α-Al2O3 (space group R-3c, #167), Tc incorporated on the Al sublattice, charge +1, spin 3/2, about C3 symmetry, nucleus: Al with 6 O at 1.82 to 2.01 Å, 2.86 Å from the atom with the most spin, mean of 3 alike | r²SCAN on HSE06 geometries | ²⁷Al quadrupolar coupling constant -2.47 MHz | Voronoi atomic spin population ρ 0.003 electrons
AlN, pair made of Sc incorporated on the Al sublattice and Hf incorporated on the Al sublattice, charge 0, spin 1/2, about C1 symmetry, nucleus: Al with 4 N at 1.86 to 1.92 Å, 3.05 Å from the atom with the most spin | PBEsol on HSE06 geometries | ²⁷Al quadrupolar coupling constant 3.29 MHz | Voronoi atomic spin population ρ 0.083 electrons